Compound	Space group	System	Functional	Result
hexagonal close-packed Y	-	(0001) in-plane biaxial strain of +0.5%	PET-OMat-S (machine-learned potential)	strain energy E_s 0.318 meV atom⁻¹; average in-plane normal stress (+ tensile, − compressive) 0.311 GPa
InP	-	(111) in-plane biaxial strain of +0.75%	PET-OMAD-S (machine-learned potential)	strain energy E_s 1.199 meV atom⁻¹; average in-plane normal stress (+ tensile, − compressive) 1.001 GPa
SiGe	P-6m2	-3.6% biaxial strain in the (10-10) plane, other dimensions held	BLYP	strain energy E_s 33.20 meV atom⁻¹; average in-plane normal stress (+ tensile, − compressive) -6.833 GPa
C	Fd-3m	+1% biaxial strain in the (001) plane	GGA-PBEsol	strain energy E_s 3.902 meV atom⁻¹; average in-plane normal stress (+ tensile, − compressive) 11.30 GPa
Na2Te	Fm-3m	-1.6% uniaxial strain along [110]	GGA-PBE	strain energy E_s 0.836 meV atom⁻¹; uniaxial stress (tension positive) -0.494 GPa
α-quartz SiO₂	No. 152	+3% equibiaxial strain in (0001), other strain components zero	PET-MAD-S 1.6 (machine-learned potential)	strain energy E_s 6.449 meV atom⁻¹; average in-plane normal stress (+ tensile, − compressive) 2.404 GPa
ZnSiN2	R-3m	+2% biaxial strain in the (11-20) plane	PET-OMat-S (machine-learned potential)	strain energy E_s 9.884 meV atom⁻¹; average in-plane normal stress (+ tensile, − compressive) 8.785 GPa
GaAlP2	P-4m2	+3.6% biaxial strain in the (110) plane, other dimensions held	GFN1-xTB (tight binding)	strain energy E_s 25.35 meV atom⁻¹; average in-plane normal stress (+ tensile, − compressive) 4.748 GPa
BeZnS₂	No. 160	+1.5% strain along the [0001] axis, no transverse cell relaxation	GGA-PBEsol	strain energy E_s 1.886 meV atom⁻¹; uniaxial stress (tension positive) 2.613 GPa